Simulation summary

With Boltzmann equation in PET-MAD, on a structure that the potential relaxed and DFT didn't, we obtain for BaPbIn12Te20 (C2) (temperature: 300) a share of the lattice thermal conductivity that is tunnelling between modes at 300 K by the Boltzmann equation in a learned potential of 12.94 %, a share of the heat-carrying phonons' scattering that is by four-phonon collisions at 300 K by the Boltzmann equation in a learned potential of 9.4 %, a free path beyond which half of the heat is carried at 300 K by the Boltzmann equation in a learned potential of 58.8 nm, a lattice thermal conductivity along a at 300 K by the Boltzmann equation in a learned potential of 0.75 W/(m K), a lattice thermal conductivity along b at 300 K by the Boltzmann equation in a learned potential of 0.44 W/(m K) and a lattice thermal conductivity along c at 300 K by the Boltzmann equation in a learned potential of 0.69 W/(m K).
With Boltzmann equation in PET-MAD, on a structure that the potential relaxed and DFT didn't, we obtain for CsCuO (Cmcm) (temperature: 300) a share of the lattice thermal conductivity that is tunnelling between modes at 300 K by the Boltzmann equation in a learned potential of 11.00 %, a share of the heat-carrying phonons' scattering that is by four-phonon collisions at 300 K by the Boltzmann equation in a learned potential of 21.0 %, a free path beyond which half of the heat is carried at 300 K by the Boltzmann equation in a learned potential of 3.0 nm, a lattice thermal conductivity along a at 300 K by the Boltzmann equation in a learned potential of 0.78 W/(m K), a lattice thermal conductivity along b at 300 K by the Boltzmann equation in a learned potential of 0.55 W/(m K) and a lattice thermal conductivity along c at 300 K by the Boltzmann equation in a learned potential of 1.97 W/(m K).
Calculations on CaSnO3 (Cmcm) (temperature: 300) with Boltzmann equation in PET-MAD, on a structure that the potential relaxed and DFT didn't yield a share of the lattice thermal conductivity that is tunnelling between modes at 300 K by the Boltzmann equation in a learned potential of 2.54 %, a share of the heat-carrying phonons' scattering that is by four-phonon collisions at 300 K by the Boltzmann equation in a learned potential of 5.6 %, a free path beyond which half of the heat is carried at 300 K by the Boltzmann equation in a learned potential of 26.5 nm, a lattice thermal conductivity along a at 300 K by the Boltzmann equation in a learned potential of 19.01 W/(m K), a lattice thermal conductivity along b at 300 K by the Boltzmann equation in a learned potential of 8.77 W/(m K) and a lattice thermal conductivity along c at 300 K by the Boltzmann equation in a learned potential of 13.11 W/(m K). Experimentally, CaSnO3 (Pnma) has a thermal conductivity of 0.0333 W/(cm K) (ceramic, 338.6 K, sample density 5.08 g/cm3, water absorption 0.57%, longitudinal heat flow) and a thermal conductivity of 0.0327 W/(cm K) (318.7 K, specimen density 5.08 g/cm3, 0.57% water absorption).
With Boltzmann equation in PET-MAD, on a structure that the potential relaxed and DFT didn't, we obtain for CaZnMo3O8 (P63mc) (temperature: 300) a share of the lattice thermal conductivity that is tunnelling between modes at 300 K by the Boltzmann equation in a learned potential of 4.00 %, a share of the heat-carrying phonons' scattering that is by four-phonon collisions at 300 K by the Boltzmann equation in a learned potential of 4.0 %, a free path beyond which half of the heat is carried at 300 K by the Boltzmann equation in a learned potential of 63.6 nm, a lattice thermal conductivity along a at 300 K by the Boltzmann equation in a learned potential of 11.07 W/(m K), a lattice thermal conductivity along b at 300 K by the Boltzmann equation in a learned potential of 11.07 W/(m K) and a lattice thermal conductivity along c at 300 K by the Boltzmann equation in a learned potential of 7.02 W/(m K).
Calculations on La2GaAlO6 (R-3) (temperature: 300) with Boltzmann equation in PET-MAD, on a structure that the potential relaxed and DFT didn't yield a share of the lattice thermal conductivity that is tunnelling between modes at 300 K by the Boltzmann equation in a learned potential of 10.76 %, a share of the heat-carrying phonons' scattering that is by four-phonon collisions at 300 K by the Boltzmann equation in a learned potential of 8.0 %, a free path beyond which half of the heat is carried at 300 K by the Boltzmann equation in a learned potential of 5.8 nm, a lattice thermal conductivity along a at 300 K by the Boltzmann equation in a learned potential of 4.59 W/(m K), a lattice thermal conductivity along b at 300 K by the Boltzmann equation in a learned potential of 4.59 W/(m K) and a lattice thermal conductivity along c at 300 K by the Boltzmann equation in a learned potential of 5.59 W/(m K).
Calculations on ScVO4 (I41/amd) (temperature: 300) with Boltzmann equation in PET-MAD, on a structure that the potential relaxed and DFT didn't yield a share of the lattice thermal conductivity that is tunnelling between modes at 300 K by the Boltzmann equation in a learned potential of 17.35 %, a share of the heat-carrying phonons' scattering that is by four-phonon collisions at 300 K by the Boltzmann equation in a learned potential of 12.1 %, a free path beyond which half of the heat is carried at 300 K by the Boltzmann equation in a learned potential of 3.5 nm, a lattice thermal conductivity along a at 300 K by the Boltzmann equation in a learned potential of 3.96 W/(m K), a lattice thermal conductivity along b at 300 K by the Boltzmann equation in a learned potential of 3.96 W/(m K) and a lattice thermal conductivity along c at 300 K by the Boltzmann equation in a learned potential of 4.41 W/(m K).
With Boltzmann equation in PET-MAD, on a structure that the potential relaxed and DFT didn't, we obtain for Cu3TaTe4 (P-43m) (temperature: 300) a share of the lattice thermal conductivity that is tunnelling between modes at 300 K by the Boltzmann equation in a learned potential of 1.00 %, a share of the heat-carrying phonons' scattering that is by four-phonon collisions at 300 K by the Boltzmann equation in a learned potential of 16.0 %, a free path beyond which half of the heat is carried at 300 K by the Boltzmann equation in a learned potential of 118.6 nm, a lattice thermal conductivity along a at 300 K by the Boltzmann equation in a learned potential of 5.83 W/(m K), a lattice thermal conductivity along b at 300 K by the Boltzmann equation in a learned potential of 5.83 W/(m K) and a lattice thermal conductivity along c at 300 K by the Boltzmann equation in a learned potential of 5.83 W/(m K).
With Boltzmann equation in PET-MAD, on a structure that the potential relaxed and DFT didn't, we obtain for PtSnO4 (Cmmm) (temperature: 300) a share of the lattice thermal conductivity that is tunnelling between modes at 300 K by the Boltzmann equation in a learned potential of 1.04 %, a share of the heat-carrying phonons' scattering that is by four-phonon collisions at 300 K by the Boltzmann equation in a learned potential of 14.3 %, a free path beyond which half of the heat is carried at 300 K by the Boltzmann equation in a learned potential of 34.5 nm, a lattice thermal conductivity along a at 300 K by the Boltzmann equation in a learned potential of 13.86 W/(m K), a lattice thermal conductivity along b at 300 K by the Boltzmann equation in a learned potential of 15.83 W/(m K) and a lattice thermal conductivity along c at 300 K by the Boltzmann equation in a learned potential of 34.84 W/(m K).
Calculations on garnet-type Li3Lu3Mo2O12 (temperature: 300) with Boltzmann equation in PET-MAD, on a structure that the potential relaxed and DFT didn't yield a share of the lattice thermal conductivity that is tunnelling between modes at 300 K by the Boltzmann equation in a learned potential of 45.78 %, a share of the heat-carrying phonons' scattering that is by four-phonon collisions at 300 K by the Boltzmann equation in a learned potential of 7.9 %, a free path beyond which half of the heat is carried at 300 K by the Boltzmann equation in a learned potential of 23.3 nm, a lattice thermal conductivity along a at 300 K by the Boltzmann equation in a learned potential of 2.04 W/(m K), a lattice thermal conductivity along b at 300 K by the Boltzmann equation in a learned potential of 2.04 W/(m K) and a lattice thermal conductivity along c at 300 K by the Boltzmann equation in a learned potential of 2.04 W/(m K).
With Boltzmann equation in PET-OMat, on a structure that the potential relaxed and DFT didn't, we obtain for CdCoCr4O8 (F-43m) (temperature: 300) a share of the lattice thermal conductivity that is tunnelling between modes at 300 K by the Boltzmann equation in a learned potential of 3.00 %, a share of the heat-carrying phonons' scattering that is by four-phonon collisions at 300 K by the Boltzmann equation in a learned potential of 3.0 %, a free path beyond which half of the heat is carried at 300 K by the Boltzmann equation in a learned potential of 71.5 nm, a lattice thermal conductivity along a at 300 K by the Boltzmann equation in a learned potential of 16.24 W/(m K), a lattice thermal conductivity along b at 300 K by the Boltzmann equation in a learned potential of 16.24 W/(m K) and a lattice thermal conductivity along c at 300 K by the Boltzmann equation in a learned potential of 16.24 W/(m K).
With Boltzmann equation in PET-MAD, on a structure that the potential relaxed and DFT didn't, we obtain for Sr2CaHgHf2ZrTiO12 (P1) (temperature: 300) a share of the lattice thermal conductivity that is tunnelling between modes at 300 K by the Boltzmann equation in a learned potential of 44.27 %, a share of the heat-carrying phonons' scattering that is by four-phonon collisions at 300 K by the Boltzmann equation in a learned potential of 10.6 %, a free path beyond which half of the heat is carried at 300 K by the Boltzmann equation in a learned potential of 2.2 nm, a lattice thermal conductivity along a at 300 K by the Boltzmann equation in a learned potential of 1.62 W/(m K), a lattice thermal conductivity along b at 300 K by the Boltzmann equation in a learned potential of 1.78 W/(m K) and a lattice thermal conductivity along c at 300 K by the Boltzmann equation in a learned potential of 1.68 W/(m K).
Calculations on ScGa2RhO6 (P-3m1) (temperature: 300) with Boltzmann equation in PET-MAD, on a structure that the potential relaxed and DFT didn't yield a share of the lattice thermal conductivity that is tunnelling between modes at 300 K by the Boltzmann equation in a learned potential of 1.75 %, a share of the heat-carrying phonons' scattering that is by four-phonon collisions at 300 K by the Boltzmann equation in a learned potential of 4.3 %, a free path beyond which half of the heat is carried at 300 K by the Boltzmann equation in a learned potential of 69.1 nm, a lattice thermal conductivity along a at 300 K by the Boltzmann equation in a learned potential of 24.38 W/(m K), a lattice thermal conductivity along b at 300 K by the Boltzmann equation in a learned potential of 24.38 W/(m K) and a lattice thermal conductivity along c at 300 K by the Boltzmann equation in a learned potential of 14.69 W/(m K).
Calculations on SrCu6O4 (Pban) (temperature: 300) with Boltzmann equation in PET-MAD, on a structure that the potential relaxed and DFT didn't yield a share of the lattice thermal conductivity that is tunnelling between modes at 300 K by the Boltzmann equation in a learned potential of 15.32 %, a share of the heat-carrying phonons' scattering that is by four-phonon collisions at 300 K by the Boltzmann equation in a learned potential of 14.1 %, a free path beyond which half of the heat is carried at 300 K by the Boltzmann equation in a learned potential of 12.6 nm, a lattice thermal conductivity along a at 300 K by the Boltzmann equation in a learned potential of 2.22 W/(m K), a lattice thermal conductivity along b at 300 K by the Boltzmann equation in a learned potential of 1.73 W/(m K) and a lattice thermal conductivity along c at 300 K by the Boltzmann equation in a learned potential of 1.31 W/(m K).
With Boltzmann equation in PET-MAD, on a structure that the potential relaxed and DFT didn't, we obtain for TiGe3O8 (Cmmm) (temperature: 300) a share of the lattice thermal conductivity that is tunnelling between modes at 300 K by the Boltzmann equation in a learned potential of 2.21 %, a share of the heat-carrying phonons' scattering that is by four-phonon collisions at 300 K by the Boltzmann equation in a learned potential of 3.2 %, a free path beyond which half of the heat is carried at 300 K by the Boltzmann equation in a learned potential of 45.9 nm, a lattice thermal conductivity along a at 300 K by the Boltzmann equation in a learned potential of 21.18 W/(m K), a lattice thermal conductivity along b at 300 K by the Boltzmann equation in a learned potential of 22.30 W/(m K) and a lattice thermal conductivity along c at 300 K by the Boltzmann equation in a learned potential of 32.84 W/(m K).
Calculations on CuMg2InTe4 (I-42m) (temperature: 300) with Boltzmann equation in PET-MAD, on a structure that the potential relaxed and DFT didn't yield a share of the lattice thermal conductivity that is tunnelling between modes at 300 K by the Boltzmann equation in a learned potential of 0.79 %, a share of the heat-carrying phonons' scattering that is by four-phonon collisions at 300 K by the Boltzmann equation in a learned potential of 17.0 %, a free path beyond which half of the heat is carried at 300 K by the Boltzmann equation in a learned potential of 162.5 nm, a lattice thermal conductivity along a at 300 K by the Boltzmann equation in a learned potential of 9.23 W/(m K), a lattice thermal conductivity along b at 300 K by the Boltzmann equation in a learned potential of 9.23 W/(m K) and a lattice thermal conductivity along c at 300 K by the Boltzmann equation in a learned potential of 7.82 W/(m K).